First-principles data

When CsTlSiS3 (space group C2/m) (gap: HSE06) is calculated with the Bethe-Salpeter equation (on r2SCAN's bands, from HSE06's gap), the optical gap (first bright exciton, based on the HSE06 fundamental gap) is 3.22 eV.